Calculated properties

formula & space group & system & theory & remark & result \\
\hline
Zr2TiNb2N5 (zirconium titanium niobium nitride) & I4mm, #107 & (1 1 0) surface plane, 4.4 Å thick film & DFT (PBEsol) & - & density of states within about 0.2 eV of the Fermi level 0.553 states/eV per atom \\
Hf6Al2N (hafnium aluminum nitride) & Fm-3m, #225 & (1 1 1) surface plane, 5.0 Å thick film & HSE06 hybrid DFT & - & density of states within about 0.2 eV of the Fermi level 0.893 states/eV per atom \\
TaNb2W2Si10 & Fmmm & (010) surface, 8.0 Å film & rMGGAC & - & density of states within about 0.2 eV of the Fermi level 0.464 states/eV per atom \\
intermetallic AgCuSn & F-43m, #216 & - & OFR2 & - & density of states within about 0.2 eV of the Fermi level 0.362 states/eV per atom; mean Fermi velocity 11.47 10⁵ m/s \\
intermetallic Ta3WMo & C2/m, #12 & - & DFT (PBEsol) & - & density of states within about 0.2 eV of the Fermi level 0.764 states/eV per atom \\
ScZr5N6 (scandium zirconium nitride) & C2/m, #12 & (0 1 0) surface plane, 9.6 Å thick film & r2SCAN+D3(BJ) & - & density of states within about 0.2 eV of the Fermi level 0.366 states/eV per atom \\
AsGa4N2P & Cm, #8 & - & DFT (PBEsol) & - & density of states within about 0.2 eV of the Fermi level 0.111 states/eV per atom \\
intermetallic PdAl2 & - & (110)-oriented slab, approximately 15 Å thick, with Cd on the outermost Al sites & optB86b-vdW & doubtful & density of states within about 0.2 eV of the Fermi level 0.424 states/eV per atom \\